Calculations on the PtF6 + SiH2I2 → PtF5I + SiH2FI TS (ligand exchange, gas phase) (triplet path, step 2 of 2) with ωB97X-D3(BJ) yield a Pt-F distance (bond that the reaction breaks) of 2.52 Å, a Pt-F Mayer bond order (bond that the reaction breaks) of 0.09, a Si-I distance (bond that the reaction breaks) of 4.52 Å, a Si-I Mayer bond order (bond that the reaction breaks) of 0.00, a Pt-I distance (bond that the reaction forms) of 2.80 Å and a Pt-I Mayer bond order (bond that the reaction forms) of 0.45.
With ωB97M-V/SMD//B3LYP-D4 with 12 explicit outer waters, we obtain for the conversion of aqueous [Ti(C6H7O7)(OH)(H2O)3]²⁺ to [Ti(C6H6O7)(OH)(H2O)2]⁺ and H⁺ accompanied by loss of one H2O (ligand, in any protonation state: citrate) (remark: this method missed its lab check; the method's mean absolute error on like measurements is 1.6 log units) a pKa at 25 °C of -4.0 and a standard Gibbs energy of reaction at 25 °C of -23.0 kJ/mol.
Calculations on the C-Cl pair (interstitial C and Cl on Mo's site) in Mo (Im-3m) (108-site supercell) with PBEsol on rescaled r2SCAN geometries (remark: not checked against measurements; the interaction reaches far, so further shells and periodic images may matter; only an order of magnitude, with no vibrational entropy) yield a log10 of the equilibrium pairing constant (the pairs' concentration over the product of the lone atoms', all per host atom, in dilute solution at 100 °C) of 11.1 and a log10 of the equilibrium pairing constant (the pairs' concentration over the product of the lone atoms', all per host atom, in dilute solution at 400 °C) of 5.9.
With DD-r2SCAN, we obtain for interstitial P in zinc-blende InP (F-43m) (net spin 0 μB at charge +1 and 1 μB at charge 0) (remark: a lower electronic state was found; such values missed their lab check) a vertical photoionization energy (electron release from charge 0) of 1.32 eV and a vertical emission energy if radiative (hole capture at charge 0) of 0.16 eV.
With hybrid DFT (HSE06), we obtain for a defect pair of substitutional titanium on the hafnium site and substitutional nitrogen on the oxygen site (Ti_Hf–N_O) in ferroelectric orthorhombic hafnium(IV) oxide (charge 0, spin 1/2, on the O site with 3 Hf at a mean 2.10 Å, about C1 symmetry, nucleus: O with 3 Hf at 2.04 to 2.15 Å, 2.86 Å from the atom with the most spin) (remark: this charge is never the stable one; the electron may be partly the host's own) a net p spin on the atom (in its PAW sphere) of 0.014 electrons.
With r2SCAN+rVV10, we obtain for the band of the symmetric N-H stretch of weakly hydrogen-bonded NH2 bonded to Hf and Si (one mode per cell) at the reacting site before the step N-HfCl2(NH2)* + NH3 → N-HfCl(NH2)2* + HCl (earlier: HfCl4 binds at N-H and loses Cl as HCl, then NH3 replaces the grafted group's Cl with NH2, releasing HCl) on β-Si3N4(0001) with 6.0 NH2/nm² and 6.0 NH/nm² (1.5 nm² cell) a mean length of the stretching bonds of 1.013 Å, a Cartesian force constant between the bond's two atoms (along the bond) of 41.3 eV/Å² and a hydrogen-bond length from H to N of 2.37 Å.
Calculations on a defect pair of substitutional oxygen on the nitrogen site and substitutional oxygen on the nitrogen site (O_N–O_N) in aluminium nitride (AlN) (charge +1, spin 1/2, about Cs symmetry, nucleus: O with 4 Al at 1.87 to 2.00 Å, part of the defect, 2.0 Å from the atom with the most spin, mean of 2 alike) with hybrid DFT (HSE06) (remark: this charge is never the stable one) yield an isotropic ¹⁷O hyperfine coupling a of -180 MHz, an axial ¹⁷O hyperfine coupling b (A∥ = a + 2b) of -9.43 MHz, a quadrupole coupling eQVzz/h of ¹⁷O of -0.64 MHz, a field-gradient asymmetry η of 0.56, a net spin on the atom (in its Voronoi cell) of 0.095 electrons and a net s spin on the atom (in its PAW sphere) of 0.018 electrons.
With DFT (r2SCAN), we obtain for one impact of a neutral 25 eV Ar atom on α-quartz SiO2(0001) with 9.7 geminal silanols per nm² after 6.3 OH per nm² were exchanged for Cl (incident along the normal, aimed at a point 0.1 Å from the highest Si atom, on a line that passes 1.97 Å from Cl 2.7 Å above the top and 1.32 Å from H 1.7 Å above the top, slab at 0 K, at the moment of the greatest force on the projectile) (remark: not checked against measurements; one trajectory, not a mean) a potential energy (relative to the slab at rest and the projectile far away) of 11.56 eV.
With DFT (PBEsol), we obtain for polar orthorhombic (Pca21) HfO2 with Er on 6.25% of the cation sites and compensating vacancies on 1.56% of the O sites ((111) film at +2% biaxial strain, one quasi-random Hf30Er2O63 cell, uniform polarization reversal with the polar and spacer layers swapping roles) (remark: not checked against measurements; another path to the same state is lower) a switching barrier of 72.2 meV per formula unit.
Calculations on an O atom (bonded to 3 Ga; 2.94 Å from the defect) at interstitial H (charge +1; as a hydroxyl; nearest metals Ga at 2.4 Å, Ga at 2.5 Å, Ga at 3.0 Å, Ga at 3.1 Å and Ga at 3.2 Å) in amorphous form of Ga2O3 with HSE06 on r2SCAN geometries (remark: such values missed their lab check; a learned potential made the glass) yield a quadrupole coupling C_Q of ¹⁷O of 5.86 MHz.
With r2SCAN+rVV10, we obtain for the Ir(001)/P4mm-PbZr0.5Ti0.5O3(001)/Ir(001) junction in short circuit (17 cation planes thick, ending in (Zr,Ti)O2, ordered alloy, fcc Ir strained to fit the film, abrupt single-domain model) (remark: not checked against measurements; carriers spilled into the film in r2SCAN+rVV10, so barriers and fields reflect a pinned band edge, not the interface) an out-of-plane zero-field polarization of the structure in the film's middle of 75.8 μC/cm² and an electric displacement field in the film's middle of 73.8 μC/cm².
Calculations on a defect pair of substitutional phosphorus on the carbon site and substitutional magnesium on the silicon site (P_C–Mg_Si) in 4H-carborundum (4H polytype, charge -1, C3v symmetry) with HSE06 at r2SCAN's lattice yield a mean distance from Mg to 3 C neighbours (for the defect's Mg) of 2.040 Å.
With harmonic transition-state theory on r2SCAN+rVV10//rev-vdW-DF2, we obtain for SiHCl3* → SiHCl2* + Cl* on the Si-terminated C54 TiSi2(111) surface with 10.3 Cl/nm² preadsorbed (1.36 nm² cell) (remark: the same calculation in rev-vdW-DF2 missed its lab check on clean surfaces' barriers; the layer has a lower arrangement that the search missed; the surface itself rearranges; counts from the reactant's rearranged layer; the top may be too high, as its layer is in a higher form than the reactant's; may include a further rebuilding of the surface) a log10 of the reaction probability per collision from the gas (300 °C, if the layer doesn't block it) of -23.8.
Calculations on a shorted capacitor of tetragonal (P4mm) PbTiO3 (001) between Ru-ended RuAl(001) electrodes (16 cation planes thick, ending in TiO2 below and PbO above, CsCl-type RuAl strained to fit the film, abrupt single-domain model, polarized away from the top interface, planes counted from the interface that the polarization points away from) with r2SCAN+rVV10 (remark: not checked against measurements; the electrode is strained by up to 8.0%) yield a mean cation Bader charge in cation plane 13 of 1.43 e, a mean cation Bader charge in cation plane 14 of 2.28 e, a mean cation Bader charge in cation plane 15 of 1.43 e and a mean cation Bader charge in cation plane 16 of 1.96 e.
Calculations on Nb on Ge's site in diamond-cubic Ge (Fd-3m) (at the measured lattice, charge -1, spin 1, about Td symmetry, nucleus: Nb with 4 Ge at 2.53 Å, part of the defect and with the most spin) with PBEsol on HSE06 geometries (remark: not checked against measurements) yield a quadrupole coupling eQVzz/h of ⁹³Nb of 0.00 MHz.
Calculations on the band of the scissor of NH2 bonded to Ge (one mode per cell) at the reacting site after the step NH3(g) → NH2* + H* (at neighbouring atoms of two dimers in one row (bare Ge and bare Ge)) on clean Si(001)-(2×1) surface (2.4 nm² cell) with DFT (PBEsol) (remark: the product may have lower forms) yield a harmonic wavenumber of 1488 cm-1.